First-principles data

Crystal & Space group & System & Functional & Remark & Result \\
\hline
AlN & - & $\mathrm{H_{i}}$, charge 0, spin 1/2, about C3v symmetry, nucleus: H with 3 Al at 1.97 Å and 3 N at 2.10 to 2.11 Å, part of the defect and with the most spin & HSE06 hybrid DFT & this charge is never the stable one & isotropic component of the ¹H hyperfine tensor 1156 MHz; electron–nuclear dipolar coupling A$_{dip}$ of ¹H (A∥ = A$_{iso}$ + 2A_dip) 0.06 MHz; local spin population from Voronoi analysis 0.542 electrons; net s-electron spin within the atom's projector augmented-wave sphere 0.302 electrons; net p-electron spin within the atom's projector augmented-wave sphere 0.002 electrons \\
gas-phase dissociative electron attachment e⁻ + GaMe2(OSiMe3) → GaMe2 + OSiMe3⁻ & - & - & B2GP-PLYP-D3(BJ)//ωB97X-D3(BJ) & not checked against measurements & thermodynamic threshold energy at 0 K 2.02 eV \\
gaseous LaBr & - & name: lanthanum monobromide & ωB97M-V//ωB97X-D3(BJ) & a ground state's spin is unsure; spin-contaminated; not a one-electron transition, so may not be a spectrum's first strong band & ΔE for cation relaxation from the neutral equilibrium structure 0.00 eV \\
Si (001) (clean, 2x1, top 3 layers Ge) & - & reaction Si2H6(g) → SiH3* + SiH3* (dissociative adsorption; the two halves go to the two atoms of one dimer) at whichever two nearby dimer atoms give the lowest path (bare Ge and bare Ge), lateral cell area of 2.36 nm² & rev-vdW-DF2//r²SCAN+rVV10 & not checked against measurements & E$_{ads}$ of the unreacted molecule (negative = bound) -0.46 eV; reaction energy with the separated reactants as the zero of energy, to the product -1.57 eV \\
Σ3 (110) twist grain boundary in bcc Ta & - & - & RPBE & the same calculation in r2SCAN missed its lab check & grain boundary energy per unit area 0.258 J m⁻² \\
SrAg$_{5}$ & P6/mmm & - & r²SCAN + Boltzmann transport & this method missed its lab check & a-axis phonon-limited resistivity at 373 K 13.0 micro-ohm cm; c-axis phonon-limited resistivity at 373 K 5.83 micro-ohm cm; orientationally averaged phonon-limited resistivity at 373 K 9.23 micro-ohm cm \\
InGaZnO4 & P2/m & S on O's site, with its cations ordered, on the O site with 2 Ga + 2 Zn neighbours at a mean 2.03 Å, net spin 0 μB at charge +2 and 1 μB at charge +1, in a metastable form at charge +2 & r2SCAN meta-GGA & one charge is never the lowest (negative U); one charge would lose its carrier to a band & ΔQ (+2/+1) 8.84 amu^½ Å; ΔR$_{max}$ between charge states +2 and +1 0.68 angstrom \\
ferroelectric o-phase (Pca21) Hf$_{0.5}$Zr$_{0.5}$O$_{2}$ (001) layer between two grounded Ti-terminated TiN (111) contacts & - & 8 cation planes thick, ordered alloy, at +2% biaxial strain, rock-salt TiN strained to fit the film, abrupt single-domain model, polarization counted from cubic fluorite & LDA on r²SCAN+rVV10 geometries & not checked against measurements; a band edge is near the Fermi level in r2SCAN+rVV10, so carriers may spill into the film & out-of-plane electric field in the film (negative when opposite to the polarization) -2.0 MV/cm \\